When Pd on Al's site in rhombohedral LaAlO3 (R-3c) is calculated with HSE06, the closest palladium–oxygen distance, charge state +1 is 1.95 Å, the off-center displacement of Pd (charge state +1) is 0.00 Å, the closest palladium–oxygen distance, charge state 0 is 1.98 Å, the off-center displacement of Pd (charge state 0) is 0.00 Å, the closest palladium–oxygen distance, charge state -1 is 2.10 Å and the off-center displacement of Pd (charge state -1) is 0.00 Å.